a capacitor at V = 0 (film: wurtzite Al$_{0.67}$Sc$_{0.33}$N (0001), both electrodes: TiN (111) with Ti termination) (8 cation planes thick, ordered alloy with zigzag chains of the rarer cation, rock-salt TiN strained to fit the film, single domain, with 1/3 F added for each outermost cation at its top interface) was studied in RPBE on r2SCAN+rVV10 geometries (remark: not checked against measurements; the electrode is strained by up to 5.6%; an interface reacted; a band edge is near the Fermi level in r2SCAN+rVV10, so carriers may spill into the film; such voltages were far off in lab checks, mostly with the wrong sign), where its built-in bias from the top-minus-bottom electron barrier difference at zero electric displacement equals -0.38 V.
a wurtzite-phase Al$_{0.67}$Sc$_{0.33}$N(0001) layer between two platinum (111) contacts held at the same potential (8 cation planes thick, ordered alloy with zigzag chains of the rarer cation, fcc Pt strained to fit the film, abrupt single-domain model, with Ga in place of all the outermost cations at its top interface) was studied in PBEsol on r2SCAN+rVV10 geometries (remark: not checked against measurements; such voltages were far off in lab checks, mostly with the wrong sign), where its built-in bias from the top-minus-bottom electron barrier difference at zero electric displacement equals -0.05 V.
a short-circuited TiN(111)/Hf$_{0.5}$Zr$_{0.5}$O$_{2}$(001)/TiN(111) capacitor with a polar Pca2_1 film and Ti-terminated electrodes (8 cation planes thick, ordered alloy, rock-salt TiN strained to fit the film, abrupt single-domain model, polarization counted from cubic fluorite, with 1 O removed for each outermost cation at its top interface) was studied in PBEsol on r2SCAN+rVV10 geometries (remark: not checked against measurements; a band edge is near the Fermi level in r2SCAN+rVV10, so carriers may spill into the film; electrons in the film probably pin an interface's barrier; such voltages were far off in lab checks, mostly with the wrong sign), where its built-in bias from the top-minus-bottom electron barrier difference at zero electric displacement equals 0.03 V.
a wurtzite-phase Al$_{0.67}$Sc$_{0.33}$N(0001) layer between two molybdenum (110) contacts held at the same potential (8 cation planes thick, ordered alloy with zigzag chains of the rarer cation, bcc Mo strained to fit the film, single domain, with Ti in place of the metal of the electrode's first plane at its top interface) was studied in TASK on r2SCAN+rVV10 geometries (remark: not checked against measurements; an interface reacted; such voltages were far off in lab checks, mostly with the wrong sign), where its built-in bias from the top-minus-bottom electron barrier difference at zero electric displacement equals -0.68 V.
Within TASK on r2SCAN+rVV10 geometries, a shorted capacitor of polar (Pca21) HfO2 (001) between Ti-ended TiN(111) electrodes (8 cation planes thick, rock-salt TiN strained to fit the film, abrupt single-domain model, polarization counted from cubic fluorite, with 1/2 O removed and 1/2 F added for each outermost cation at its top interface) (remark: not checked against measurements; such voltages were far off in lab checks, mostly with the wrong sign) is found to have a built-in bias from the top-minus-bottom electron barrier difference at zero electric displacement of -0.07 V.
Within RPBE on r2SCAN+rVV10 geometries, a short-circuited RuO$_{2}$(100)/Hf$_{0.5}$Zr$_{0.5}$O$_{2}$(001)/RuO$_{2}$(100) capacitor with a polar Pca2_1 film and O-terminated electrodes (8 cation planes thick, ordered alloy, rutile RuO2 strained to fit the film, abrupt single-domain model, polarization counted from cubic fluorite, with 1/2 O removed and 1/2 N added for each outermost cation at its top interface) (remark: not checked against measurements; an electrode reconstructed; sensitive to spin; such voltages were far off in lab checks, mostly with the wrong sign) is found to have a built-in bias from the top-minus-bottom electron barrier difference at zero electric displacement of -0.69 V.
a wurtzite-phase AlN(0001) layer between two platinum (111) contacts held at the same potential (8 cation planes thick, fcc Pt strained to fit the film, abrupt single-domain model, with 1 N added for each outermost cation at its top interface) was studied in LDA on r2SCAN+rVV10 geometries (remark: not checked against measurements; an electrode reconstructed; such voltages were far off in lab checks, mostly with the wrong sign), where its built-in bias from the top-minus-bottom electron barrier difference at zero electric displacement equals -0.30 V.
a short-circuited Mo(110)/HfO$_{2}$(001)/Mo(110) capacitor with a polar Pca2_1 film (8 cation planes thick, bcc Mo strained to fit the film, abrupt single-domain model, polarization counted from cubic fluorite, with 1 O added for each outermost cation at its top interface) was studied in LDA on r2SCAN+rVV10 geometries (remark: not checked against measurements; such voltages were far off in lab checks, mostly with the wrong sign), where its built-in bias from the top-minus-bottom electron barrier difference at zero electric displacement equals 0.00 V.
a metal-ferroelectric-metal stack of (001)-oriented Pca2_1 Hf$_{0.5}$Zr$_{0.5}$O$_{2}$ and Si-terminated CoSi$_{2}$(001) at zero bias (8 cation planes thick, ordered alloy, fluorite-type CoSi2 strained to fit the film, abrupt single-domain model, polarization counted from cubic fluorite, with 1 O added for each outermost cation at its top interface) was studied in RPBE on r2SCAN+rVV10 geometries (remark: not checked against measurements; the electrode is strained by up to 5.1%; an electrode reconstructed; such voltages were far off in lab checks, mostly with the wrong sign), where its built-in bias from the top-minus-bottom electron barrier difference at zero electric displacement equals -0.18 V.
Within RPBE on r2SCAN+rVV10 geometries, a Pca2_1 Hf$_{0.5}$Zr$_{0.5}$O$_{2}$(111) ferroelectric capacitor with Ir(111) electrodes under short-circuit boundary conditions (6 cation planes thick, ordered alloy, fcc Ir strained to fit the film, abrupt single-domain model, polarization counted from cubic fluorite, with 1/2 O removed for each outermost cation at its top interface) (remark: not checked against measurements; such voltages were far off in lab checks, mostly with the wrong sign) is found to have a built-in bias from the top-minus-bottom electron barrier difference at zero electric displacement of -0.16 V.
a short-circuited TaN(111)/Hf$_{0.5}$Zr$_{0.5}$O$_{2}$(001)/TaN(111) capacitor with a polar Pca2_1 film and Ta-terminated electrodes (8 cation planes thick, ordered alloy, rock-salt TaN strained to fit the film, abrupt single-domain model, polarization counted from cubic fluorite, with 1/2 O added and 1/2 H added for each outermost cation at its top interface) was studied in TASK on r2SCAN+rVV10 geometries (remark: not checked against measurements; an electrode reconstructed; such voltages were far off in lab checks, mostly with the wrong sign), where its built-in bias from the top-minus-bottom electron barrier difference at zero electric displacement equals -0.55 V.
a TiC(001)/P4mm-PbZr$_{0.5}$Ti$_{0.5}$O$_{3}$(001)/TiC(001) capacitor under short-circuit boundary conditions (16 cation planes thick, ending in (Zr,Ti)O2 below and PbO above, ordered alloy, rock-salt TiC strained to fit the film, abrupt single-domain model) was studied in LDA on r2SCAN+rVV10 geometries (remark: not checked against measurements; the electrode is strained by up to 7.7%; carriers spilled into the film in r2SCAN+rVV10, so barriers and fields reflect a pinned band edge, not the interface; such voltages were far off in lab checks, mostly with the wrong sign), where its built-in bias from the top-minus-bottom electron barrier difference at zero electric displacement equals 0.28 V.
Within r2SCAN+rVV10, a short-circuited Mo(110)/Hf$_{0.5}$Zr$_{0.5}$O$_{2}$(001)/Mo(110) capacitor with a polar Pca2_1 film (8 cation planes thick, ordered alloy, bcc Mo strained to fit the film, abrupt single-domain model, polarization counted from cubic fluorite, with Hf in place of all the outermost cations at its top interface) (remark: not checked against measurements; such voltages were far off in lab checks, mostly with the wrong sign) is found to have a built-in bias from the top-minus-bottom electron barrier difference at zero electric displacement of -0.06 V.
a wurtzite-phase Al$_{0.67}$Sc$_{0.33}$N(0001) layer between two tungsten (110) contacts held at the same potential (8 cation planes thick, ordered alloy with zigzag chains of the rarer cation, bcc W strained to fit the film, abrupt single-domain model, with 2/3 N added for each outermost cation at its top interface) was studied in r2SCAN+rVV10 (remark: not checked against measurements; an electrode reconstructed; such voltages were far off in lab checks, mostly with the wrong sign), where its built-in bias from the top-minus-bottom electron barrier difference at zero electric displacement equals 0.77 V.